Calculated properties

Within PBEsol on HSE06 geometries, a Si dangling bond (backed by three Si) with added O (charge -1; 0.1 Å into the amorphous HfO2 from the interface; nearest its centre are O at 0.8 Å, Si at 0.8 Å and Si at 2.5 Å) in a stack of HfO2/Si(001) (remark: atoms' shifts narrowly missed their lab check; one small model of the interface) is found to have an initial-state Si 2p binding-energy shift caused by the defect (one atom 4.1 Å from the defect's centre) of -0.13 eV, an initial-state Si 2p binding-energy shift caused by the defect (one atom 4.3 Å from the defect's centre, the lower in value of 2 sorts there) of -0.17 eV, an initial-state Si 2p binding-energy shift caused by the defect (one atom 4.3 Å from the defect's centre, the higher in value of 2 sorts there) of -0.06 eV, an initial-state Si 2p binding-energy shift caused by the defect (one atom 4.5 Å from the defect's centre) of -0.05 eV, an initial-state O 1s binding-energy shift caused by the defect (one atom 4.6 Å from the defect's centre) of -0.33 eV and an initial-state O 1s binding-energy shift caused by the defect (one atom 4.7 Å from the defect's centre) of -0.28 eV.

An O vacancy (charge +2; 4.6 Å into the amorphous SiO2 from the interface; nearest its centre are Si at 1.7 Å, O at 1.9 Å and O at 2.1 Å) in a stack of m-HfO2(001) on a-SiO2 was studied in PBEsol on HSE06 geometries (remark: atoms' shifts narrowly missed their lab check; one small model of the interface), where its initial-state Si 2p binding-energy shift caused by the defect (one atom 2.5 Å from the defect's centre) equals 3.04 eV, its initial-state O 1s binding-energy shift caused by the defect (one atom 2.9 Å from the defect's centre) equals 2.61 eV, its initial-state Si 2p binding-energy shift caused by the defect (one atom 2.9 Å from the defect's centre) equals 1.49 eV, its initial-state Si 2p binding-energy shift caused by the defect (one atom 3.0 Å from the defect's centre) equals 2.24 eV, its initial-state O 1s binding-energy shift caused by the defect (one atom 3.2 Å from the defect's centre) equals 1.19 eV and its initial-state Si 2p binding-energy shift caused by the defect (one atom 3.2 Å from the defect's centre) equals 1.55 eV.

An O vacancy (charge 0; 0.4 Å into the amorphous HfSiO4 from the interface; nearest its centre are Si at 1.3 Å, Hf at 1.6 Å and O at 2.1 Å) in a stack of HfSiO4/Si(001) was studied in PBEsol on HSE06 geometries (remark: atoms' shifts narrowly missed their lab check; one small model of the interface), where its initial-state Si 2p binding-energy shift caused by the defect (one atom 1.3 Å from the defect's centre) equals -0.61 eV, its initial-state Hf 4f binding-energy shift caused by the defect (one atom 1.6 Å from the defect's centre) equals -0.09 eV, its initial-state O 1s binding-energy shift caused by the defect (one atom 2.1 Å from the defect's centre) equals -0.33 eV, its initial-state O 1s binding-energy shift caused by the defect (one atom 2.7 Å from the defect's centre) equals 0.15 eV, its initial-state O 1s binding-energy shift caused by the defect (one atom 2.8 Å from the defect's centre) equals -0.26 eV and its initial-state O 1s binding-energy shift caused by the defect (one atom 2.9 Å from the defect's centre) equals 0.14 eV.